Calculated properties

HSE06 run on HfTa2Si2 (P4/mbm) finished: N(E) within ~0.4 eV of EF = 0.200 states/eV per atom